r2SCAN+rVV10 gives an isolated slab with 6 metal-atom layers built from bulk P21/c Hf0.5Zr0.5O2 in the (001) orientation (Hf and Zr on alternating planes, 2×1 lateral cell, bare faces, 1 Ca_Hf + 1 V_O in each 53 Å² cell, dopants in the first subsurface cation plane of the face that had the lower vacuum level prior to doping) (remark: not checked against measurements) a solution energy per Ca, taking up rock-salt CaO and giving off monoclinic HfO2 of 0.705 eV per Ca and a change in vacuum level difference upon doping (initially higher-E_vac face minus initially lower-E_vac face) of -0.54 eV.